DFT results

Q: What does HISS give for H-decorated O vacancy near the interface of amorphous Al₂O₃ on amorphous InGaZnO₄ (d_int = 6.6 Å (in a-InGaZnO₄, from interface #2)) (remark: one site in one model; the glass itself may hold the carrier; the passivant doesn't stay bonded at the defect; includes a wider rearrangement of the stack; the same calculation in HSE06 missed its lab check)?
A: The (+3/+1) charge transition level above the VBM of amorphous InGaZnO₄ is 3.14 eV.